First-principles data

* UNiC2 (P4/nmm): r2SCAN unsigned on-site spin magnetic moment (U, w/ SOC) 0.91 μ_B, unsigned on-site spin magnetic moment (Ni, w/ SOC) 0.56 μ_B, total spin moment (SOC included) 1.71 μB per formula unit
* Ir2NiYSi2 (Imma, No. 74), 193Ir Mössbauer parameters: r2SCAN isomer shift at Ir nuclei with respect to a metallic Ir absorber -0.19 mm/s
* AmCuOS (P4/nmm, No. 129): r2SCAN mean imaginary part of the interband dielectric function from 800 to 2500 nm 4.2
* N2H8NaGaF6 (Fm-3m, No. 225): r2SCAN Ga 4s electron count per atom (filled states) 0.4, occupied Ga 4s band centre relative to the VBM -4.38 eV, Ga 4p electron count per atom (filled states) 0.5, occupied Ga 4p band centre relative to the VBM -2.43 eV, N 2p electron count per atom (filled states) 4.2, occupied N 2p band centre relative to the VBM -5.54 eV
* ZrAu2Zn6 (C2/m): r2SCAN orbital-resolved DOS at EF for Zr 4d (eV⁻¹ per Zr atom) 1.11, orbital-resolved DOS at EF for Au 5d (eV⁻¹ per Au atom) 0.10, orbital-resolved DOS at EF for Zn 3d (eV⁻¹ per Zn atom) 0.006
* BiSrO3 (C2/c, No. 15): r2SCAN average Bader volume of Sr 17.4 Å3, average Bader volume of Bi 15.0 Å3, average Bader volume of O 15.2 Å3
* C14H12BF2NO2 (Cc, No. 9): r²SCAN+rVV10 valence-band separation Ev1 − Ev2 0.00 eV
* HfYAs2 (R-3m, No. 166): r2SCAN Y-site Vzz 0.74 ×10²¹ V/m², EFG asymmetry parameter η at the Y site 0.00, Hf-site Vzz -3.58 ×10²¹ V/m², EFG asymmetry parameter η at the Hf site 0.00, modulus of the hafnium nuclear quadrupole coupling e²Qq/h 292 MHz, max. NQR freq. (Hf) 62.6 MHz